When the gas-phase reaction Ga(OEt)3 + HF → GaF(OEt)2 + EtOH is calculated with r2SCAN-D4//PBE0-D3(BJ) (remark: not checked against measurements), the reaction enthalpy at 298 K is -26.5 kJ/mol.